Computed values

Se vacancy with added N near the interface of amorphous HfO2 on monolayer WSe2, 1.6 Å from interface 1 in monolayer WSe₂ | TASK (remark: one site in one model; one charge is only metastable; the same calculation in HSE06 missed its lab check) | (+1/0) charge transition level above the VBM of monolayer WSe₂ -0.10 eV